{"formula": "stannite CdCu₂GeS₄", "xc": "r2SCAN", "temperature coefficient of the valence band edge at 300 K (fixed lattice) [meV/K]": 0.00, "shift of the valence band top due to zero-point vibrations in a fixed cell [meV]": 18, "fixed-lattice ΔE_VBM(300 K) [meV]": 14}
{"formula": "Ta₂O₅", "sg": "Cm, No. 8", "case": "at 600 kelvin", "xc": "r2SCAN", "lattice contribution to the thermal conductivity [W m-1 K-1]": 1.8, "monoisotopic lattice thermal conductivity [W m-1 K-1]": 1.8, "κ_lat (grain size 100 nm) [W m-1 K-1]": 1.6, "lattice component of thermal diffusivity [mm²/s]": 0.59, "isochoric heat capacity per unit volume [MJ/(m³ K)]": 2.95, "heat-capacity-weighted anharmonic phonon linewidth as a percentage of frequency": 6.9}
{"formula": "TiS₃", "sg": "P2₁/m, No. 11", "xc": "r²SCAN+rVV10 and r²SCAN", "effective longitudinal optical phonon frequency [meV]": 41}
{"formula": "Mg₃₀CuCaO₃₂", "sg": "P4/mmm, No. 123", "xc": "r2SCAN", "calcium phonon band centre [cm-1]": 314, "copper phonon band centre [cm-1]": 208, "magnesium phonon band centre [cm-1]": 346, "oxygen phonon band centre [cm-1]": 442}
{"formula": "AlH₃", "sg": "Cmcm, No. 63", "xc": "r2SCAN", "εs": 8.5}
{"formula": "PtNa₂C₂", "sg": "P-3m1, No. 164", "case": "conduction electrons", "xc": "r²SCAN + spin-orbit coupling", "remark": "The undoped crystal's own electrons and holes change the coefficient by 10 μV/K or more up to 10¹⁸ per cm³ at 300 K, up to 10¹⁹ at 600 K and up to 10²⁰ at 900 K, and the second set's often at heavier doping and lower temperature too. Those values hang on the gap, and on giving electrons and holes the same relaxation time. r2SCAN usually makes a gap too narrow. HSE06 gives these bands a gap of 0.62 eV", "thermoelectric power (TEP) at 300 K with doping of 1e+18 per cubic centimetre [uV/K]": -242, "thermoelectric power (TEP) at 300 K with doping of 1e+19 per cubic centimetre [uV/K]": -192, "thermoelectric power (TEP) at 300 K with doping of 1e+20 per cubic centimetre [uV/K]": -62}
{"formula": "RhLi₃H₄", "sg": "Cmcm, No. 63", "xc": "r2SCAN", "V/N [Å^3/atom]": 9.2}
{"formula": "Mg₂SiO₄", "sg": "Cmc2₁, No. 36", "case": "hole carriers", "xc": "r²SCAN + spin-orbit coupling", "thermoelectric power (TEP) at 300 K with doping of 1e+18 per cubic centimetre [uV/K]": 721, "thermoelectric power (TEP) at 300 K with doping of 1e+19 per cubic centimetre [uV/K]": 523, "thermoelectric power (TEP) at 300 K with doping of 1e+20 per cubic centimetre [uV/K]": 327, "thermoelectric power (TEP) at 300 K with doping of 1e+21 per cubic centimetre [uV/K]": 145}